LaBi (P4/mmm); WC; volume 31.0 Å³/atom
orthorhombic Na3LiS4 (Amm2, No. 38); SevenNet-0 (machine-learned potential) (remark: doubtful: it relaxed to a cell whose proportions differ from the given one's by over 8%); energy of formation -0.80 eV/atom